Computed values

With r²SCAN, we obtain for a ZrPd2Sb(10-10) slab in No. 194 (7.7 Å thick) a surface energy of 1.45 J/m².
Calculations on the (100) surface of W2IrRh in I4/mmm (9.7 Å film) with LDA (remark: doubtful: it includes the strain energy of another functional's geometry) yield a surface energy of 3.78 J/m².
Calculations on a tin-on-platinum substitution in MnP-type PtSi (site fraction 1/16) with vdW-DF2 yield a density of states within about 0.4 eV of the Fermi level of 0.302 states/eV per atom.
Calculations on a barium-on-calcium substitution in CaMgSc4O8 in No. 160 (site fraction 1/4) with r²SCAN+rVV10 yield a calculated widest gap near the Fermi level of 3.922 eV and a calculated gap between filled and empty levels of 3.922 eV.
With HSE, we obtain for a lanthanum-on-calcium substitution in CaC6 in No. 194 (site fraction 1/8) a density of states within about 0.4 eV of the Fermi level of 0.175 states/eV per atom.
With HSE, we obtain for Au3Ag2In in No. 187 a density of states within about 0.2 eV of the Fermi level of 0.261 states/eV per atom.
Calculations on a Mg3Ru2PtSn3(10-10) slab in No. 189 (6.5 Å thick) with GGA-PBEsol yield a work function of 4.38 eV.
Calculations on Ba3NiO4 in R-3c with HSE03 yield a calculated widest gap near the Fermi level of 3.236 eV, a calculated gap between filled and empty levels of 3.236 eV and a largest spin moment on one atom of 1.504 μB.
With GGA-PBEsol, we obtain for Sc3Ag3Te2Se4 in No. 12 (remark: doubtful: the gap is so narrow that the bands may be inverted) a mean electron effective mass of 0.44 electron masses.
With HSE, we obtain for Cd3Hg2Se2Te3 in Cm a calculated widest gap near the Fermi level of 0.692 eV and a calculated gap between filled and empty levels of 0.692 eV.
Calculations on In12Ga12PN19As4 in No. 156 with BEEF-vdW yield a calculated gap between filled and empty levels of 0.000 eV.
With r²SCAN, we obtain for BaPdSi3 in No. 107 a density of states within about 0.2 eV of the Fermi level of 0.366 states/eV per atom.
Calculations on CsGaO2 in C2/m with HSE yield a bulk modulus of 111 GPa.
With MACE-MPA-0 (machine-learned potential), we obtain for Zr2Pd3PtSi4 in C222 (remark: doubtful) an energy of mixing from ZrPt2Si2 and ZrPd2Si2 in the I4/mmm structure of -13.16 meV/atom.
Calculations on a sheet of CoTeMoO6 in P21212 (2 layers) with HISS (remark: not the ground state) yield a mean electron effective mass of 0.99 electron masses.
With r²SCAN+SOC, we obtain for Ti3Cu4Al in Pmm2 a density of states within about 0.4 eV of the Fermi level of 0.627 states/eV per atom.